{"compound": "Cu substituting for Co at the Σ3 (112)[1-10] symmetric tilt boundary in fluorite CoSi2", "system": "Co-site substitution at the site of greatest compression, GB area per solute 1.04 nm²", "method": "DFT (r2SCAN)", "remark": "not checked against measurements", "E_seg relative to a substitutional site in bulk CoSi2 (negative if bound) [eV]": 0.26}